[r²SCAN+rVV10] hexagonal RbLa3Te4 (space group No. 194): density = 5.70 g cm⁻³, energy above the lowest-energy combination of other phases = 9 meV atom⁻¹, cohesive energy = 4.73 eV/atom, total density of states (TDOS) at E_F = 0.45 per eV per atom
[r2SCAN] Zn2PbSiP4 (space group I-4): density = 4.78 g cm⁻³, energy above the lowest-energy combination of other phases = 96 meV atom⁻¹, cohesive energy = 3.23 eV/atom
[r²SCAN+rVV10] orthorhombic La3Bi7 (space group No. 65): density = 9.91 g cm⁻³, energy above the lowest-energy combination of other phases = 51 meV atom⁻¹, cohesive energy = 3.77 eV/atom, total density of states (TDOS) at E_F = 0.54 per eV per atom
[r2SCAN] hexagonal TiO (titanium monoxide) (space group No. 189): density = 5.14 g cm⁻³, energy above the lowest-energy combination of other phases = -73 meV atom⁻¹, total density of states (TDOS) at E_F = 0.09 per eV per atom; vs expt.: TiO (NaCl structure, Fm-3m): density 4.93 g/cm³ (about 16% of lattice sites vacant)
[r2SCAN] Tb3Sb5O12 (space group I-43m): density = 6.71 g cm⁻³, energy above the lowest-energy combination of other phases = -46 meV atom⁻¹
[r²SCAN+U] monoclinic Cu2Ge3O8 (space group No. 12): density = 5.87 g cm⁻³, energy above the lowest-energy combination of other phases = 61 meV atom⁻¹
[r2SCAN] tetragonal Pr5GeSi2 (space group No. 140): density = 6.29 g cm⁻³, energy above the lowest-energy combination of other phases = 1 meV atom⁻¹, total density of states (TDOS) at E_F = 0.62 per eV per atom
[optB86b-vdW] Cs2Se3 (space group Cmc21): density = 4.58 g cm⁻³, energy above the lowest-energy combination of other phases = -31 meV atom⁻¹
[vdW-DF-cx] orthorhombic ZrGeTe4 (space group No. 36): density = 6.51 g cm⁻³, energy above the lowest-energy combination of other phases = -4 meV atom⁻¹
[r2SCAN] AgCuZnSiTe4 (space group I-4): density = 5.70 g cm⁻³, energy above the lowest-energy combination of other phases = 26 meV atom⁻¹, cohesive energy = 2.96 eV/atom
[r2SCAN] tetragonal EuMnSbF (space group No. 129): density = 6.75 g cm⁻³, energy above the lowest-energy combination of other phases = -50 meV atom⁻¹, cohesive energy = 4.21 eV/atom
[r2SCAN] cubic TiV4W (space group No. 216): density = 8.44 g cm⁻³, energy above the lowest-energy combination of other phases = 16 meV atom⁻¹, cohesive energy = 5.24 eV/atom, total density of states (TDOS) at E_F = 1.68 per eV per atom
[r2SCAN] tetragonal CaGa2GeN4 (space group No. 121): density = 5.14 g cm⁻³, energy above the lowest-energy combination of other phases = 122 meV atom⁻¹, cohesive energy = 4.46 eV/atom
[r2SCAN] trigonal LaCrTeO6 (space group No. 163): density = 5.71 g cm⁻³, energy above the lowest-energy combination of other phases = -32 meV atom⁻¹, cohesive energy = 5.32 eV/atom
[r2SCAN] monoclinic Sc3Ga5O12 (space group No. 6): density = 4.89 g cm⁻³, energy above the lowest-energy combination of other phases = 10 meV atom⁻¹, cohesive energy = 5.76 eV/atom
[r²SCAN+rVV10] orthorhombic BaIn2Sb4 (space group No. 62): density = 6.22 g cm⁻³, energy above the lowest-energy combination of other phases = 1 meV atom⁻¹, cohesive energy = 3.17 eV/atom; vs expt.: density 6.327 g/cm³ (orthorhombic, calculated from lattice parameters)